TPSS run on GeSiCSn (R3m), point defect V_Sn^0, 28-atom supercell, referenced to the pure elements (remark: doubtful: it includes the strain energy of another functional's geometry) finished: formation enthalpy = 3.5 eV
TPSS run on willemite-II silicon nitride (I-43d), point defect V_Si^0, N-rich case, periodic cell with 28 atoms (remark: doubtful: it includes the strain energy of another functional's geometry) finished: formation enthalpy = 7.7 eV
DFT (PBEsol) run on InAlO3 (R32), neutral Al vacancy, 40-atom cell, from the pure elements finished: formation enthalpy = 11.9 eV
PET-OMat-S (machine-learned potential) run on GaAlO3 (gallium aluminum oxide) (R32), point defect V_Al^0, 40-atom supercell, referenced to the pure elements finished: formation enthalpy = 11.6 eV